When W2Ru3Ir3 (space group Pm, No. 6) is calculated with r2SCAN, the real part of the dielectric constant at a wavelength of 633 nm is 18 and the Im(ε) at 633 nm is 36.

When Ta2NbPd8 (space group C2/m) is calculated with r2SCAN, the real part of the dielectric constant at a wavelength of 633 nm is 9.7 and the Im(ε) at 633 nm is 27.

We ran r2SCAN on Zr2VAg (space group P4/mmm, No. 123) and found that its real part of the dielectric constant at a wavelength of 633 nm is -0.71 and its Im(ε) at 633 nm is 21.

When Mn2CoNi2PtAl2 (space group P-4m2, No. 115) is calculated with r2SCAN, the real part of the dielectric constant at a wavelength of 633 nm is 2.0 and the Im(ε) at 633 nm is 13.